First-principles data

At the r²SCAN+rVV10 level, the band of the bend of OH bonded to Si (mixed with the Si-O stretch of OH bonded to Si; motion of the slab's own bonds; one mode per cell) at the reacting site before the step O-MoCl4* + H2S → O-MoCl3(SH)* + HCl (earlier: MoCl5 binds at O-H and loses Cl as HCl) on alpha-cristobalite SiO2 (101) surface carrying 4.9 × 10¹⁴ single silanols/cm² (simulation cell of 1.6 nm²) (remark: such values missed their lab check in r2SCAN+rVV10) shows a band position (harmonic approximation) of 984 1/cm.